K3ZnNi2F9 (P4/mmm) / r²SCAN+U / 2p-projected electron count per F site in the occupied bands 5.8 / centre of gravity of the occupied F 2p states with respect to the top of the valence band -2.87 eV
C17H14Cl2O3 (P-1) / r²SCAN+rVV10 / 2p-projected electron count per C site in the occupied bands 2.7 / centre of gravity of the occupied C 2p states with respect to the top of the valence band -5.41 eV / 1s-projected electron count per H site in the occupied bands 0.7 / centre of gravity of the occupied H 1s states with respect to the top of the valence band -5.98 eV / 2p-projected electron count per O site in the occupied bands 4.3 / centre of gravity of the occupied O 2p states with respect to the top of the valence band -4.39 eV
Rh5CuIn4 (P4/mmm) / r²SCAN / 5p-projected electron count per In site in the occupied bands 2.0 / occupied In 5p band centre relative to EF -4.11 eV
Ag2SbSeS2 (Cmc21) / r²SCAN+rVV10 / 4d-projected electron count per Ag site in the occupied bands 9.8 / occupied Ag 4d band centre relative to EF -3.43 eV / 5s-projected electron count per Sb site in the occupied bands 1.7 / occupied Sb 5s band centre relative to EF -9.76 eV / 5p-projected electron count per Sb site in the occupied bands 2.5 / 4p-projected electron count per Se site in the occupied bands 4.6
Sc4CoBi (C2/c) / r²SCAN / 3d-projected electron count per Sc site in the occupied bands 1.9 / occupied Sc 3d band centre relative to EF -1.48 eV / 3d-projected electron count per Co site in the occupied bands 7.9 / occupied Co 3d band centre relative to EF -2.01 eV / 6s-projected electron count per Bi site in the occupied bands 1.7 / occupied Bi 6s band centre relative to EF -11.58 eV
CaHgAl2Br8 (R-3) / r²SCAN+rVV10 / 5d-projected electron count per Hg site in the occupied bands 10 / centre of gravity of the occupied Hg 5d states with respect to the top of the valence band -3.88 eV / 3p-projected electron count per Al site in the occupied bands 1.5 / 4p-projected electron count per Br site in the occupied bands 5.5 / centre of gravity of the occupied Br 4p states with respect to the top of the valence band -3.00 eV
Ba3LaCd4 (P4/mmm) / r²SCAN / 5p-projected electron count per Ba site in the occupied bands 6.0 / occupied Ba 5p band centre relative to EF -14.24 eV / 5d-projected electron count per La site in the occupied bands 2.8 / occupied La 5d band centre relative to EF -1.32 eV / 4f-projected electron count per La site in the occupied bands 0.1 / occupied La 4f band centre relative to EF -0.73 eV
Ag3Cr(NH3)6(CN)6·2H2O (P-1) / r²SCAN+rVV10 / 4d-projected electron count per Ag site in the occupied bands 9.7 / centre of gravity of the occupied Ag 4d states with respect to the top of the valence band -3.00 eV / 3d-projected electron count per Cr site in the occupied bands 4.2 / centre of gravity of the occupied Cr 3d states with respect to the top of the valence band -2.04 eV / 2p-projected electron count per C site in the occupied bands 2.6 / centre of gravity of the occupied C 2p states with respect to the top of the valence band -3.61 eV
V2CSb (R-3m) / r²SCAN / 5p-projected electron count per Sb site in the occupied bands 3.5 / occupied Sb 5p band centre relative to EF -3.97 eV
Ti2ZnAl (P4/mmm) / r²SCAN / 3d-projected electron count per Ti site in the occupied bands 3.1 / occupied Ti 3d band centre relative to EF -1.63 eV / 3d-projected electron count per Zn site in the occupied bands 9.9 / occupied Zn 3d band centre relative to EF -7.32 eV / 3p-projected electron count per Al site in the occupied bands 2.5 / occupied Al 3p band centre relative to EF -3.15 eV
Ge2Nb2O7 (P21) / r²SCAN / 2p-projected electron count per O site in the occupied bands 4.8 / centre of gravity of the occupied O 2p states with respect to the top of the valence band -3.72 eV
Fe2AuAl3 (P4/mmm) / r²SCAN / 3d-projected electron count per Fe site in the occupied bands 7.1 / occupied Fe 3d band centre relative to EF -1.82 eV / 5d-projected electron count per Au site in the occupied bands 9.6 / occupied Au 5d band centre relative to EF -5.94 eV / 3p-projected electron count per Al site in the occupied bands 2.4 / occupied Al 3p band centre relative to EF -4.33 eV
Ti3Nb2Sn (Cmmm) / r²SCAN / 3d-projected electron count per Ti site in the occupied bands 2.8 / occupied Ti 3d band centre relative to EF -1.23 eV / 4d-projected electron count per Nb site in the occupied bands 4.5 / occupied Nb 4d band centre relative to EF -1.36 eV / 5s-projected electron count per Sn site in the occupied bands 1.3 / occupied Sn 5s band centre relative to EF -8.05 eV
Y4NiB14 (P4/mnc) / r²SCAN / 4d-projected electron count per Y site in the occupied bands 1.9 / occupied Y 4d band centre relative to EF -3.83 eV / 3d-projected electron count per Ni site in the occupied bands 8.7 / occupied Ni 3d band centre relative to EF -2.99 eV / 2p-projected electron count per B site in the occupied bands 2.5 / occupied B 2p band centre relative to EF -4.72 eV
Ga27As26N (P1) / r²SCAN / 4p-projected electron count per As site in the occupied bands 3.6 / centre of gravity of the occupied As 4p states with respect to the top of the valence band -3.01 eV / 2p-projected electron count per N site in the occupied bands 4.1 / centre of gravity of the occupied N 2p states with respect to the top of the valence band -4.40 eV
Sc3RhAg (Cmcm) / r²SCAN / 3d-projected electron count per Sc site in the occupied bands 1.8 / occupied Sc 3d band centre relative to EF -1.66 eV / 4d-projected electron count per Rh site in the occupied bands 8.5 / occupied Rh 4d band centre relative to EF -2.60 eV / 4d-projected electron count per Ag site in the occupied bands 9.7 / occupied Ag 4d band centre relative to EF -5.71 eV